DFT results

Crystal, Space group, Method, Remark, Mixing enthalpy with respect to R3̄m YbOCl and R3̄m LuOCl [meV/atom]
Lu₃YbO₄Cl₄, Pm, B3LYP, doubtful: it includes the strain energy of another functional's geometry, 0.013
LuYb₃O₄Cl₄, Pm, MACE-MPA-0 (machine-learned potential), doubtful: it includes the strain energy of another functional's geometry, -11.92